* RuCo3Si8 (space group Fmmm), neutral vacancy on the cobalt sublattice (VCo) (site 1 of 2), 24-atom supercell, elemental reference states: PBEsol defect formation energy 2.21 eV
* Pb3SnS4 (space group P-1), neutral vacancy on the sulfur sublattice (VS) (next to 4 Pb and 2 Sn), 32-atom supercell, elemental reference states: PET-OMAD-S (machine-learned potential) defect formation energy 2.01 eV
* TiNb2Al2 (space group P4/mbm), neutral H interstitial, 30-atom cell, from the pure elements: PET-OMAD-S (machine-learned potential) defect formation energy -1.00 eV
* In2NP (space group P3m1), neutral hydrogen interstitial defect (H(i)), 36-atom supercell, elemental reference states: r2SCAN (remark: doubtful) defect formation energy -0.31 eV